DFT results

HSE12s run on AuCrTe2 [R-3m], (11-20) facet, 7.9 Å slab finished: net magnetic moment μ = 0.75 μ_B/atom
GGA-PBEsol run on Co5Ni2Rh [Pmmn], (100) facet, 8.1 Å slab finished: net magnetic moment μ = 1.37 μ_B/atom
BEEF-vdW run on FeGa2HfIr2Ni2 [P-4m2] finished: net magnetic moment μ = 0.30 μ_B/atom
r²SCAN+rVV10 run on Cl2CoO8 [R-3] finished: net magnetic moment μ = 0.27 μ_B/atom
r²SCAN run on Mn3Si4 [I4/mmm], (001) facet, 9.2 Å slab finished: net magnetic moment μ = 0.24 μ_B/atom
r²SCAN run on perovskite GdO3Ti, (001) facet, 8.0 Å slab (remark: doubtful: the cells may be in different spin or electronic states, so their differences needn't come from the stated change) finished: net magnetic moment μ = 1.48 μ_B/atom
HISS run on KLiNaNiO2 [I-4m2] finished: net magnetic moment μ = 0.17 μ_B/atom
LDA run on Co3FeMnNi2Pd [P-1] finished: net magnetic moment μ = 1.35 μ_B/atom
r²SCAN run on B2 CuGd, (110) facet, 7.3 Å slab finished: net magnetic moment μ = 3.83 μ_B/atom
vdW-DF2 run on Cu4MnPd4, film with its surfaces parallel to the (110) planes, slab thickness of about 11 Å, indexed in the ordered cell, Cu atoms nearest the surface replaced with Au finished: net magnetic moment μ = 0.47 μ_B/atom
BEEF-vdW run on CoMnNi2Pt2 [P2/m], (001) facet, 19.0 Å slab finished: net magnetic moment μ = 1.24 μ_B/atom
HSE run on Ge3Ti2Zn, film with its surfaces parallel to the (110) planes, slab thickness of about 8 Å, indexed in the ordered cell, Ti atoms nearest the surface replaced with Mn finished: net magnetic moment μ = 0.38 μ_B/atom
GGA-PBEsol run on V2O3 [C2/m], (001) surface, 12.9 Å film finished: net magnetic moment μ = 0.10 μ_B/atom
HSE run on LaO8RuSr3Zn [Amm2] finished: net magnetic moment μ = 0.21 μ_B/atom
r²SCAN+rVV10 run on Al3CrLa2 [P6_3/mmc], (10-10) facet, 9.9 Å slab finished: net magnetic moment μ = 0.54 μ_B/atom
GGA-PBEsol run on Mg5O6V [C2/m], (010) facet, 9.0 Å slab (remark: doubtful) finished: net magnetic moment μ = 0.18 μ_B/atom
r²SCAN run on CoPt2 [P-62m], (10-10) facet, 12.6 Å slab finished: net magnetic moment μ = 0.98 μ_B/atom
GGA-PBEsol run on Cd4MnS4Se [I-4], (100) facet, 9.2 Å slab finished: net magnetic moment μ = 0.50 μ_B/atom
r²SCAN run on Mn5Fe2Ni3 [Cmmm], (110) surface, 4.6 Å film (remark: doubtful: this method may have relaxed the cell to another structure than the given one) finished: net magnetic moment μ = 2.76 μ_B/atom
TASK run on caesium hexachloroosmate(IV) [Fm-3m], (111) facet, 11.7 Å slab finished: net magnetic moment μ = 0.22 μ_B/atom
PBEsol+SOC run on CeCuOTe [P4/nmm], (100) surface, 12.1 Å film (remark: doubtful) finished: net magnetic moment μ = 0.09 μ_B/atom
r²SCAN+rVV10 run on Co2Ni3Pd2 [Imm2], (110) facet, 10.4 Å slab finished: net magnetic moment μ = 1.00 μ_B/atom
HSE run on Co2Fe4Mn3Ni [Pmmm], (110) facet, 4.0 Å slab finished: net magnetic moment μ = 2.84 μ_B/atom
vdW-DF-cx run on CoNi2Cu2 [P-3m1] finished: net magnetic moment μ = 0.55 μ_B/atom